We ran r2SCAN+rVV10 on rhombohedral La8As4P3S (R-3m) and found that its average volume of lanthanum atoms by Bader partitioning is 22.7 Å^3, its average volume of arsenic atoms by Bader partitioning is 35.0 Å^3, its average volume of phosphorus atoms by Bader partitioning is 33.2 Å^3 and its average volume of sulfur atoms by Bader partitioning is 30.5 Å^3. When tetragonal cobalt manganese silicide Co2MnSi (P4/mmm) is calculated with r²SCAN, the average volume of cobalt atoms by Bader partitioning is 11.3 Å^3, the average volume of manganese atoms by Bader partitioning is 9.6 Å^3 and the average volume of silicon atoms by Bader partitioning is 11.5 Å^3. We ran r²SCAN on rhombohedral Rb3(B12H12)I (R-3m) and found that its average volume of rubidium atoms by Bader partitioning is 28.9 Å^3, its average volume of boron atoms by Bader partitioning is 6.8 Å^3, its average volume of hydrogen atoms by Bader partitioning is 11.4 Å^3 and its average volume of iodine atoms by Bader partitioning is 52.2 Å^3. We ran r²SCAN on rhombohedral barium palladium gallium arsenide Ba2Pd6GaAs (R-3m) and found that its average volume of barium atoms by Bader partitioning is 26.9 Å^3, its average volume of palladium atoms by Bader partitioning is 22.0 Å^3, its average volume of gallium atoms by Bader partitioning is 15.2 Å^3 and its average volume of arsenic atoms by Bader partitioning is 18.3 Å^3.